## Co4Rh3Ru5 (space group P3m1)
DFT-LDA results
electronic density of states near the Fermi level (within about 0.4 eV): 1.081 states/eV per atom
spin polarisation near the Fermi level: -9.71 %
maximum spin magnetic moment on a single atom: 1.703 μB

## Ni2SrGe (space group R-3m), (11-20) surface plane, 8.2 Å thick layer
OFR2 results
electronic density of states near the Fermi level (within about 0.2 eV): 0.789 states/eV per atom